When the Zr3PbC(100) surface (Pm-3m) (slab: large) is calculated with r²SCAN, the meta-GGA (r2SCAN) adsorption energy for *O is -3.701 eV.

We ran r2SCAN+rVV10 on Ba3Sb4 (Fdd2) and found that its crystal density is 5.38 g/cc, its energy relative to the most stable decomposition products is -1 meV atom⁻¹ and its cohesion energy is 3.64 eV per atom.